Computed values

[r2SCAN + harmonic transition-state theory] Si2 Ti1 (space group Fddd), C interstitial migration, shortest axis a, longest axis c, along the direction of highest diffusivity, [100] (remark: not checked against measurements; the barrier for three-dimensional diffusion is at rougher settings): log10 of the diffusion coefficient in m²/s at 100 °C = -20.2, log10 of the diffusion coefficient in m²/s at 400 °C = -14.1, log10 of the diffusion coefficient in m²/s at 800 °C = -11.3, apparent activation energy of the diffusion coefficient at 400 °C = 1.02 eV, log₁₀[D₀/(m² s⁻¹)] at 400 °C = -6.5
[RPBE + harmonic transition-state theory on rescaled r2SCAN geometries and vibrations] Rh (space group Fm-3m), H interstitial migration, without tunneling correction (remark: the same calculation in r2SCAN missed its lab check on activation energies): log10 of the diffusion coefficient in m²/s at 100 °C = -12.4, log10 of the diffusion coefficient in m²/s at 400 °C = -9.7, log10 of the diffusion coefficient in m²/s at 800 °C = -8.5, apparent activation energy of the diffusion coefficient at 400 °C = 0.44 eV, log₁₀[D₀/(m² s⁻¹)] at 400 °C = -6.4
[r2SCAN+rVV10 + harmonic transition-state theory on rescaled r2SCAN geometries and vibrations] Co1 Si1 (space group P213), O interstitial migration (remark: not checked against measurements; most of the impurity would be trapped at vacancies, so a measured diffusivity would be lower): log10 of the diffusion coefficient in m²/s at 100 °C = -21.0, log10 of the diffusion coefficient in m²/s at 400 °C = -14.6, log10 of the diffusion coefficient in m²/s at 800 °C = -11.6, apparent activation energy of the diffusion coefficient at 400 °C = 1.06 eV, log₁₀[D₀/(m² s⁻¹)] at 400 °C = -6.6
[r2SCAN + harmonic transition-state theory] N1 Ti1 (space group Fm-3m), S interstitial migration, at the energy minimum S displaces one N atom and sits on its lattice site (remark: not checked against measurements; the small cell strains the interstitial, raising its energy; the small cell strains the saddle, raising its energy; most of the impurity would be trapped at vacancies, so a measured diffusivity would be lower): log10 of the diffusion coefficient in m²/s at 100 °C = -46.7, log10 of the diffusion coefficient in m²/s at 400 °C = -28.9, log10 of the diffusion coefficient in m²/s at 800 °C = -20.6, apparent activation energy of the diffusion coefficient at 400 °C = 2.95 eV, log₁₀[D₀/(m² s⁻¹)] at 400 °C = -6.8
[r2SCAN + harmonic transition-state theory] IrO2 (space group P42/mnm), F migration by the interstitial mechanism, in the slowest direction, within the (001) plane (remark: not checked against measurements; most of the impurity would be trapped at vacancies, so a measured diffusivity would be lower): log10 of the diffusion coefficient in m²/s at 100 °C = -35.8, log10 of the diffusion coefficient in m²/s at 400 °C = -22.6, log10 of the diffusion coefficient in m²/s at 800 °C = -16.4, apparent activation energy of the diffusion coefficient at 400 °C = 2.20 eV, log₁₀[D₀/(m² s⁻¹)] at 400 °C = -6.1
[PBEsol + harmonic transition-state theory on rescaled r2SCAN geometries and vibrations] Ta (space group Im-3m), F interstitial migration (remark: not checked against measurements): log10 of the diffusion coefficient in m²/s at 100 °C = -13.0, log10 of the diffusion coefficient in m²/s at 400 °C = -10.4, log10 of the diffusion coefficient in m²/s at 800 °C = -9.3, apparent activation energy of the diffusion coefficient at 400 °C = 0.43 eV, log₁₀[D₀/(m² s⁻¹)] at 400 °C = -7.3
[r2SCAN + harmonic transition-state theory] Ru (space group P63/mmc), Cl migration by the interstitial mechanism, in the slowest direction, nearly isotropic (remark: not checked against measurements; the small cell strains the interstitial, raising its energy; the small cell strains the saddle, raising its energy; most of the impurity would be trapped at vacancies, so a measured diffusivity would be lower): log10 of the diffusion coefficient in m²/s at 100 °C = -18.4, log10 of the diffusion coefficient in m²/s at 400 °C = -13.1, log10 of the diffusion coefficient in m²/s at 800 °C = -10.6, apparent activation energy of the diffusion coefficient at 400 °C = 0.87 eV, log₁₀[D₀/(m² s⁻¹)] at 400 °C = -6.5
[r2SCAN+rVV10 + harmonic transition-state theory on rescaled r2SCAN geometries and vibrations] Cu (space group Fm-3m), N interstitial migration (remark: the same calculation in r2SCAN missed its lab check on diffusivities): log10 of the diffusion coefficient in m²/s at 100 °C = -20.9, log10 of the diffusion coefficient in m²/s at 400 °C = -14.1, log10 of the diffusion coefficient in m²/s at 800 °C = -10.9, apparent activation energy of the diffusion coefficient at 400 °C = 1.15 eV, log₁₀[D₀/(m² s⁻¹)] at 400 °C = -5.5